Calculated properties

[r²SCAN] GdBaRbH6 in P-62c: formation energy = -0.55 eV/atom
[r²SCAN] Os2CeSi2 in I4/mmm: formation energy = -0.78 eV/atom
[r²SCAN] Ga3Co8Nb4Si in Pm-3m: formation energy = -0.37 eV/atom
[r2SCAN+U] Ti3Mn3O8 in P21/c: formation energy = -2.72 eV/atom
[PBE] ReTa in Pm-3m: formation energy = -0.42 eV/atom
[r2SCAN+rVV10] Cs2NaAcI6 in Pmc21: formation energy = -1.71 eV/atom
[r2SCAN+U] Mn5KO10 in P21/c: formation energy = -1.90 eV/atom
[r2SCAN+rVV10] TcCo3P2 in P21/m: formation energy = -0.48 eV/atom
[r2SCAN+rVV10] AlTlSe2 in I4/mcm: formation energy = -0.88 eV/atom
[PBEsol] Ni2Zn4GeO8 in I4/mmm: formation energy = -1.26 eV/atom
[r²SCAN] CuSrBa3O5 in Pmmn: formation energy = -2.44 eV/atom
[r2SCAN+U] CoBrF in I212121: formation energy = -1.40 eV/atom
[PBEsol] CaReO3 in Pnma: formation energy = -2.12 eV/atom
[r²SCAN] SnMn2O6 in P42/mnm: formation energy = -1.91 eV/atom
[r2SCANh] Mo2LuLiO8 in I-4: formation energy = -2.56 eV/atom
[r²SCAN] IrCu3Ac4O12 in P-1: formation energy = -2.29 eV/atom
[HSE06] ScYS3 in Pnma: formation energy = -2.23 eV/atom
[r2SCAN+rVV10] KBS2 in R-3c: formation energy = -1.01 eV/atom
[PBE] PrAsOS2 in P21/c: formation energy = -1.59 eV/atom
[r²SCAN] InAs: formation energy = -0.39 eV/atom [measured: formation enthalpy -58.6 kJ/mol (298 K)]
[rev-vdW-DF2] GeBrF3 in Cmc21: formation energy = -1.93 eV/atom
[r²SCAN] LiAu2RhO4 in P2/m: formation energy = -0.82 eV/atom
[HSEsol] AlNaTe2 in Pna21: formation energy = -0.79 eV/atom
[r²SCAN] HfTaFe4 in F-43m: formation energy = -0.16 eV/atom